Computed values

Q: What does hybrid DFT (HSE06) give for interstitial H near the SiO2 interfaces with the +c and −c polar faces of 4H-SiC (interface model 3) (3.1 Å deep in amorphous SiO2, counted from interface 1 (Si face (0001) of 4H-SiC), coordinated by 1 O at charge +1, by 1 Si at charge -1) (remark: one site in one model; its rebonding leaves an atom further out short of a bond; the defect moves or rebonds away from this site; this method missed its lab check)?
A: The isotropic Si-29 hyperfine coupling of the atom with the most spin (charge state 0) is -582.0 MHz.

Q: What does hybrid DFT (HSE06) give for interstitial H near the SiO2/Si(001) interface under 1.5% biaxial compressive strain (distance to interface 1 = 1.4 Å, in a-SiO2, CN(Si) = 1 at q = +1, CN(O) = 1 at q = -1) (remark: one site in one model; its rebonding leaves an atom further out short of a bond; the H stays a proton, with its electrons on the stack's own atoms; this method missed its lab check)?
A: The isotropic Si-29 hyperfine coupling of the atom with the most spin (charge state 0) is -220.7 MHz.